Computed values

Q: What does vdW-DF2 give for In substituting for W in tetragonal WO3 (P4/ncc) (25% In)?
A: The calculated E_gap (HOMO-LUMO) is 0.000 eV.

Task: estimate the DFT-r2SCAN result for Ag₂Pd₃Pt (#11).
Answer: V/N 15.7 Å³/atom

Task: estimate the SG4 result for the (101̄0) facet of Co₃IrNb₂ (#194) (12.3 Å thin film).
Answer: average DOS within approximately ±0.2 eV of the Fermi level 1.288 states/eV per atom

Task: estimate the HISS result for the (1 1 0) facet of In₄Rh₅Nb (#123) (8.6 Å thin film).
Answer: work function 4.53 eV

Q: What does v2-sregTM give for InAu₂Zr₃ (#123)?
A: The average DOS within approximately ±0.2 eV of the Fermi level is 0.893 states/eV per atom.

Task: estimate the DFT-r2SCAN result for a (0001) film of Mg6Ir2Rh (about 8 Å thick (on the ordered crystal's own axes), with Hg for the outermost Mg).
Answer: average DOS within approximately ±0.2 eV of the Fermi level 0.447 states/eV per atom

Task: estimate the DFT-r2SCAN result for V substituting for Zr (site 1 of 3) in HfZr2Co3 (P-3m1) (1 in 12).
Answer: length of lattice vector a 4.496 Å, lattice parameter c 11.02 Å, avg. dopant–NN distance (8 neighbors) 2.760 Å and ΔV/V (per-atom volumes) -1.482 %

Task: estimate the DFT-HSE06 result for the neutral point defect V(Sb) in Cu₃SbSe₄ (#31) (32 atoms per supercell).
Answer: average DOS within approximately ±0.4 eV of the Fermi level 0.372 states/eV per atom

Q: What does mTASK give for the point defect B(Ga) (site 4 of 5) in ordered Ga₀.₆₂₅Al₀.₃₇₅N (#160) (5% B-doped)?
A: The calculated width of the largest electronic gap close to E_F is 3.155 eV and the calculated E_gap (HOMO-LUMO) is 3.155 eV.

Task: estimate the PET-MAD-S 1.6 (machine-learned potential) result for ordered AlSb₀.₇₅P₀.₂₅ (#215).
Answer: shear modulus (VRH average) 31.24 GPa, modulus of elasticity (Hill average) 79.10 GPa, energy of mixing ΔE_mix (reference states: AlP and AlSb, both in space group F4̄3m) 53.98 meV per atom, isotropic Poisson ratio (VRH) 0.266, Vickers hardness predicted by an empirical model 4.717 GPa and longitudinal wave velocity of the polycrystalline aggregate 5.031 km s⁻¹

Task: estimate the BLYP result for RuSrBa₂Sb₂O₆ (#164) (remark: doubtful: it includes the strain energy of another functional's geometry).
Answer: E_form -1.71 eV/atom

Q: What does DFT-HSE06 give for the (112̄0) facet of PdLaAs (#194) (8.7 Å thin film)?
A: The calculated direct band gap is 0.787 eV.

Q: What does DFT (LDA) give for the neutral point defect P(Pt) in Pt₂BaP₂ (#139) (25 atoms per supercell)?
A: The average DOS within approximately ±0.4 eV of the Fermi level is 0.374 states/eV per atom.

Task: estimate the DFT-PBEsol result for a neutral Pt vacancy (site 2 of 3) in Pt2AgSe4 (P2/m) (28-atom cell, from the pure elements).
Answer: formation enthalpy 1.81 eV

Q: What does DFT-r2SCAN give for the neutral point defect Baᵢ in TaCaBa₂O₆ (#12) (30-atom simulation cell, with respect to the elemental phases)?
A: The formation enthalpy is 0.81 eV.

Q: What does vdW-DF2 give for the neutral point defect V(Si) (next to 3 Si and 1 Sn) in ordered Sn₀.₆Ge₀.₁Si₀.₃ (#160) (30 atoms per supercell)?
A: The average DOS within approximately ±0.4 eV of the Fermi level is 0.265 states/eV per atom.

Task: estimate the DFT-PBEsol result for the (0 0 1) facet of Bi₂CaO₄ (#12) (12.2 Å thin film).
Answer: electron affinity 3.58 eV

Q: What does TM give for the point defect Gd(Y) in YB₆ (#221) (site fraction 1/8)?
A: The average DOS within approximately ±0.4 eV of the Fermi level is 0.165 states/eV per atom, the spin polarisation of the electronic states near the Fermi level is -27.35 %, the total spin moment per cell is 6.89 μ_B and the maximum atom-resolved spin moment is 6.647 μ_B.

Task: estimate the rVV10 result for a free-standing 2D crystal of Pt₄VS₃Se₇ (#8) (N = 2 layers) (remark: doubtful).
Answer: electron affinity 4.95 eV

Task: estimate the DFT-HSE06 result for Ca substituting for Cd in cinnabar-type CdTe (P3121) (16.7% Ca).
Answer: calculated width of the largest electronic gap close to E_F 1.195 eV and calculated E_gap (HOMO-LUMO) 1.195 eV
As measured, undoped CdTe (sphalerite, F-43m) has a band gap of 1.5 eV (at Γ).

Q: What does OFR2 give for PdNiGe2 (P21/m) (remark: doubtful: it includes the strain energy of another functional's geometry)?
A: The E_form is -0.36 eV/atom.

Q: What does SG4 give for the (1 1 0) facet of Pd₃NbZr₄ (#123) (12.0 Å thin film)?
A: The average DOS within approximately ±0.2 eV of the Fermi level is 1.199 states/eV per atom.

Task: estimate the DFT-r2SCAN result for Ti4Cr2C3N3 (P3m1).
Answer: average DOS within approximately ±0.4 eV of the Fermi level 0.231 states/eV per atom, spin polarisation of the electronic states near the Fermi level -10.93 % and maximum atom-resolved spin moment 2.457 μ_B

Task: estimate the DFT-HSE06 result for the (0 1 0) facet of La₅BaSb₆ (#12) (20.8 Å thin film) (remark: doubtful: it includes the strain energy of another functional's geometry).
Answer: specific surface energy 0.84 J m⁻²

Task: estimate the DFT-HSE06 result for B substituting for O in Fe3AuO (Cmcm) (1 in 6) (remark: doubtful: the cell isn't fully relaxed).
Answer: average DOS within approximately ±0.4 eV of the Fermi level 0.229 states/eV per atom, spin polarisation of the electronic states near the Fermi level -27.06 %, total spin moment per cell 59.99 μ_B and maximum atom-resolved spin moment 3.481 μ_B

Q: What does DFT (LDA) give for a (010) film of Sc2ZrNiAu2Al3 (about 12 Å thick ({10-10} on the underlying hexagonal axes), with Cu for the outermost Au)?
A: The calculated E_g is 0.00 eV.

Task: estimate the DFT-r2SCAN result for the (101̄0) facet of Al₃TiZr₂ (#194) (14.0 Å thin film).
Answer: work function 3.87 eV

Task: estimate the DFT-r2SCAN result for the neutral point defect V(Zn) (next to 4 Te) in Zn₃MgSeTe₃ (#8) (32 atoms per supercell).
Answer: avg. 1NN radial relaxation around the defect (+ outward, − inward) -0.113 Å and max. displacement of host atoms 0.321 Å

Task: estimate the SevenNet-0 (machine-learned potential) result for rock-salt CaO.
Answer: longitudinal wave velocity of the polycrystalline aggregate 7.711 km s⁻¹, polycrystalline shear wave velocity 4.570 km s⁻¹ and θ_D^el 622.9 K
As measured, it has a longitudinal speed of sound of 8.118 km/s (rock salt, 298 K, Hill average of single-crystal constants, ultrasonic pulse), a transverse speed of sound of 4.92 km/s (298 K) and a Debye temperature of 671 K (300 K, from elastic constants).

Task: estimate the DFT (LDA) result for a thin (0001)-oriented layer of Sn₂V (around 7 angstroms thick, outermost tin swapped out for lead) (remark: doubtful).
Answer: average DOS within approximately ±0.2 eV of the Fermi level 1.331 states/eV per atom and spin polarisation of the electronic states near the Fermi level 28.38 %

Q: What does DFT-r2SCAN give for the (11-20) surface of V6Mo (R-3) (11.1 Å film)?
A: The nearest-neighbor distance averaged over all atoms is 2.483 Å, the extent of the slab's atomic coordinates along the surface normal is 9.982 Å and the shortest interatomic distance d_min is 2.432 Å.

Q: What does PET-MAD-S 1.6 (machine-learned potential) give for S substituting for Cl in a sheet of SbSeCl (1 in 12)?
A: The energy of substitution is 0.88 eV.